Computed values

r²SCAN run on KSc8Se6S6 (space group P-3m1) finished: total magnetic moment per atom = 0.0 μB per atom
r²SCAN run on PbMoO4 (space group I41/amd, no. 141) finished: total magnetic moment per atom = 0.0 μB per atom
r²SCAN+rVV10 run on La3Bi5O8I4Br4 (space group Cmm2, no. 35) finished: total magnetic moment per atom = 0.0 μB per atom
r²SCAN run on Rb3Cr7O12 (space group C2/m, no. 12) (remark: the magnetic order is undecided) finished: total magnetic moment per atom = 0.4 μB per atom
r²SCAN+rVV10 run on Hf8Hg3B4Bi5 (space group P-6m2, no. 187) finished: total magnetic moment per atom = 0.0 μB per atom
HSE06+D3 run on Cs4TaAsS3 (space group P21, no. 4) finished: total magnetic moment per atom = 0.0 μB per atom
r²SCAN run on Lu2S3 (space group Fddd, no. 70) finished: total magnetic moment per atom = 0.0 μB per atom
HSE run on Rb2GdScO4 (space group P2/m, no. 10) finished: total magnetic moment per atom = 0.0 μB per atom
r²SCAN run on TbY3Al8 (space group R3m, no. 160) (remark: 4f moments left out) finished: total magnetic moment per atom = 0.0 μB per atom
HSE run on ordered Mg0.75Zn0.25O (space group P63mc, no. 186) finished: total magnetic moment per atom = 0.0 μB per atom
r²SCAN run on ordered Ta1.25Nb0.75C (space group P3m1, no. 156) finished: total magnetic moment per atom = 0.0 μB per atom
r²SCAN run on Pd12Cu3Sb4 (space group I-43d) finished: total magnetic moment per atom = 0.0 μB per atom